[ωB97M-V/SMD//B3LYP-D4 with no outer waters] [Mn(HPO4)(H2O)5] (solvent: water), octahedral, sextet, ligand bound by 1 phosphoryl O, protonated at phosphoryl O; ligand, in any protonation state: phosphate: Wiberg bond order from Mn to the ligand's phosphoryl O = 0.23, smallest Wiberg bond order among the Mn–OH2 bonds = 0.14, Mn–H₂O Wiberg bond order (highest value) = 0.15